{"formula": "clean Cu(111)", "case": "reaction [C2H5O]* + HfCp(NMe2)3 → NMe2* + [C2H5O]Hf(C5H5)(NMe2)2 (HfCp(NMe2)3 = (cyclopentadienyl)tris(dimethylamido)hafnium) at a full inhibitor layer of ethanol (bound by EtOH → C2H5O* + ½ H2; 4.7 per nm²), 1.48 nm² cell", "xc": "r²SCAN+rVV10", "remark": "not checked against measurements; the separated products may be too high", "reaction energy (from the separated reactants to the separated products) [eV]": 0.97}